First-principles data

Within r2SCAN+rVV10, Ba3SeS2 [No. 15] is found to have an energy above hull (E_hull) of 6 meV atom⁻¹, an E_coh of 5.01 eV/atom and a theoretical density of 4.55 g/cm^3.
LiBaInBr4 [P21/m] was studied in r2SCAN+rVV10, where its energy above hull (E_hull) equals 58 meV atom⁻¹, its E_coh equals 3.52 eV/atom and its theoretical density equals 4.41 g/cm^3.